Calculated properties

At the ωB97M-V//PBE0-D3(BJ) level, the gas-phase reaction HfCl3(acac) → HfCl3 + acac (acac: acetylacetonato) (remark: not checked against measurements) shows a DH_298 (bond dissociation enthalpy) of 530.7 kJ mol⁻¹, a reaction Gibbs energy, ΔrG, at T = 298 K and p = 1 bar of 470 kJ mol⁻¹, a reaction Gibbs energy, ΔrG, at T = 500 K and p = 1 bar of 428 kJ mol⁻¹ and a reaction Gibbs energy, ΔrG, at T = 700 K and p = 1 bar of 387 kJ mol⁻¹.
According to harmonic transition-state theory on r2SCAN+rVV10//rev-vdW-DF2, Ru(acac)3* → Ru(CH3C(O)CHC(CH2)O)(acac)2* + H* on Ru(0001) (acac: acetylacetonate) (remark: the same calculation in rev-vdW-DF2 missed its lab check on barriers; close to its periodic image, so may depend on the cell's size) has a log10 kb (s⁻¹ per site, unit coverages) at 300 °C of -7.7.